Simulation summary

Q: What does DFT-HSE06 give for an interstitial ruthenium atom in wurtzite indium(III) nitride (remark: a lower state may be missing; a further charge may be stable; this method missed its lab check)?
A: The maximum stable charge state is 3 e and the minimum stable charge q_min is 0.00 e.

Task: estimate the r²SCAN with HSE06 band edges result for a substitutional scandium atom in cubic diamond (carbon) (remark: a charge may not be stable; this method missed its lab check).
Answer: maximum stable charge state 2 e

Task: estimate the DFT-HSE06 result for nickel at the gallium position in β-gallium(III) oxide (C2/m, No. 12) (4i Wyckoff site, 6 O neighbours, mean distance 2.00 Å) (remark: this method missed its lab check).
Answer: maximum stable charge state 1 e and minimum stable charge q_min -1 e

Task: estimate the DD-RSH-CAM result for magnesium at the tungsten position in 2H-tungsten diselenide (P63/mmc, No. 194).
Answer: maximum stable charge state 0.00 e and minimum stable charge q_min -2 e

Q: What does DFT-HSE06 give for an interstitial aluminum atom in rhombohedral bismuth(III) telluride (remark: a lower state may be missing; this method missed its lab check)?
A: The maximum stable charge state is 3 e and the minimum stable charge q_min is 0.00 e.

Task: estimate the DD-RSH-CAM result for an interstitial hydrogen atom in 2H-molybdenum diselenide (P63/mmc, No. 194) (remark: not checked against measurements).
Answer: maximum stable charge state 1 e

Q: What does DD-RSH-CAM give for arsenic at the selenium position in zinc-blende ZnSe (remark: a lower state may be missing; a further charge may be stable; this method missed its lab check)?
A: The maximum stable charge state is 1 e and the minimum stable charge q_min is -1 e.

Task: estimate the DD-RSH-CAM result for chlorine at the selenium position in monoclinic arsenic selenide (P21/c, No. 14) (site 4e (2 × As, mean bond length 2.41 Å)) (remark: this method missed its lab check).
Answer: maximum stable charge state 1 e and minimum stable charge q_min -1 e

Task: estimate the DFT-HSE06 result for an interstitial molybdenum atom in rhombohedral aluminium fluoride (remark: a lower state may be missing; the carriers may be the host's own; a charge may not be stable; this method missed its lab check).
Answer: maximum stable charge state 4 e

Task: estimate the dielectric-dependent range-separated hybrid r²SCAN result for Zr on S's site in free-standing monolayer 1T-ZrS2 (remark: a further charge may be stable; a charge is only barely stable).
Answer: highest stable charge state 2 e and most negative thermodynamically stable charge -2 e

Task: estimate the DFT-HSE06 result for an interstitial aluminum atom in 3C-silicon carbide (remark: a lower state may be missing; a further charge may be stable; this method missed its lab check).
Answer: maximum stable charge state 3 e and minimum stable charge q_min 0.00 e

Q: What does DFT-HSE06 give for Na on Ge's site in alpha-GeTe (R3m) (remark: this method missed its lab check)?
A: The maximum stable charge state is 0.00 e and the minimum stable charge q_min is -1 e.

Q: What does DFT-HSE06 give for bismuth at the zinc position in zinc orthostannate (P4122, No. 91) (substitutional on Wyckoff letter c (multiplicity 4), oxygen coordination number 4, mean neighbour distance 1.99 Å) (remark: a further charge may be stable; a charge may not be stable; the carriers may be the host's own)?
A: The maximum stable charge state is 3 e.

Task: estimate the DFT-HSE06 result for gadolinium at the lithium position in LiNbO3-type lithium tantalate (remark: a further charge may be stable).
Answer: maximum stable charge state 2 e and minimum stable charge q_min 0.00 e

Q: What does dielectric-dependent range-separated hybrid r²SCAN give for As-for-S substitution in a freestanding 1T-phase SnS2 monolayer (remark: a further charge may be stable; a charge is only barely stable)?
A: The highest stable charge state is 2 e and the most negative thermodynamically stable charge is -1 e.

Q: What does DD-RSH-CAM give for an interstitial lithium atom in zirconium dioxide (Pca21, No. 29) (remark: the carriers may be the host's own; a lower state may be missing; a further charge may be stable; this method missed its lab check)?
A: The maximum stable charge state is 1 e and the minimum stable charge q_min is 0.00 e.

Task: estimate the DD-RSH-CAM result for tantalum at the aluminum position in B3 aluminum arsenide.
Answer: maximum stable charge state 2 e and minimum stable charge q_min 0.00 e

Task: estimate the DFT-HSE06 result for chromium at the magnesium position in magnesia (Fm-3m, No. 225) (remark: this method missed its lab check).
Answer: maximum stable charge state 2 e and minimum stable charge q_min 0.00 e

Task: estimate the DD-RSH-CAM result for interstitial Mg in HfO2 (Pca21) (remark: the carriers may be the host's own; a lower state may be missing; a further charge may be stable; this method missed its lab check).
Answer: maximum stable charge state 2 e and minimum stable charge q_min 0.00 e

Q: What does DFT-HSE06 give for phosphorus at the selenium position in GeAsSe (Pnna, No. 52) (remark: not checked against measurements)?
A: The maximum stable charge state is 1 e and the minimum stable charge q_min is -1 e.

Task: estimate the r²SCAN+rVV10 with HSE06 band edges result for an interstitial chromium atom in 2H-tungsten disulphide (remark: a lower state may be missing; a further charge may be stable; a charge may not be stable).
Answer: maximum stable charge state 2 e

Q: What does r²SCAN with HSE06 band edges give for tellurium at the arsenic position in CuAu-ordered GaAlAs2 (P-4m2, No. 115) (alloy with ordered site occupancies) (remark: this method missed its lab check)?
A: The maximum stable charge state is 1 e and the minimum stable charge q_min is 0.00 e.

Task: estimate the r²SCAN+rVV10 with HSE06 band edges result for carbon at the sulfur position in 3R-molybdenum disulphide (R3m, No. 160) (substitutional site 3a, coordination number 3 with Mo ligands, mean bond length at the site 2.40 Å) (remark: a further charge may be stable).
Answer: maximum stable charge state 0.00 e and minimum stable charge q_min -1 e

Q: What does DFT-HSE06 give for niobium at the titanium position in tetragonal BTO (P4mm, No. 99) (remark: the perfect host is probably unstable at 0 K; a further charge may be stable; this method missed its lab check)?
A: The maximum stable charge state is 1 e and the minimum stable charge q_min is 0.00 e.

Task: estimate the DFT-HSE06 result for lanthanum at the germanium position in Ge4Se3S (P-1, No. 2) (ordered alloy, host site 2i (neighbors: 1 × S, 2 × Se, ⟨d⟩ = 2.53 Å)) (remark: a further charge may be stable; this method missed its lab check).
Answer: maximum stable charge state 1 e and minimum stable charge q_min 0.00 e

Q: What does r²SCAN with HSE06 band edges give for arsenic at the aluminum position in normal spinel magnesium aluminum oxide?
A: The maximum stable charge state is 2 e and the minimum stable charge q_min is -4 e.

Task: estimate the DD-RSH-CAM result for gadolinium at the tin position in tetragonal stannous oxide (remark: a further charge may be stable; this method missed its lab check).
Answer: maximum stable charge state 1 e and minimum stable charge q_min 0.00 e

Q: What does r²SCAN with HSE06 band edges give for interstitial H in InAl7N8 (Cm) (an ordered alloy) (remark: a lower state may be missing)?
A: The maximum stable charge state is 1 e and the minimum stable charge q_min is -1 e.

Task: estimate the DD-RSH-CAM result for interstitial W in ferroelectric LiNbO3 (R3c) (remark: a lower state may be missing; a further charge may be stable; the guest may have taken a host atom's site; this method missed its lab check).
Answer: maximum stable charge state 6 e

Q: What does r²SCAN with HSE06 band edges give for an interstitial lithium atom in zinc-blende boron phosphide (F-43m, No. 216) (remark: a lower state may be missing)?
A: The maximum stable charge state is 1 e and the minimum stable charge q_min is 0.00 e.

Task: estimate the DD-RSH-CAM result for fluorine at the oxygen position in cubic yttria (remark: a lower state may be missing; a further charge may be stable; this method missed its lab check).
Answer: maximum stable charge state 1 e

Task: estimate the DD-RSH-CAM result for hydrogen at the sulfur position in hexagonal cadmium sulphide (remark: this method missed its lab check).
Answer: maximum stable charge state 1 e and minimum stable charge q_min -1 e